{"formula": "HfO2", "sg": "Pca21", "case": "N on O's site, charge 0, spin 1/2, on the O site with 3 Hf at a mean 2.10 Å, about C1 symmetry, nucleus: Hf with 6 O at 2.04 to 2.23 Å and 1 N at 2.18 Å, 2.18 Å from the atom with the most spin", "xc": "DD-PBE0 on HSE06 geometries", "remark": "the electron may be partly the host's own; the isotropic part lacks core polarization", "isotropic ¹⁷⁷Hf hyperfine coupling a [MHz]": -17.0, "axial ¹⁷⁷Hf hyperfine coupling b (A∥ = a + 2b) [MHz]": -0.66}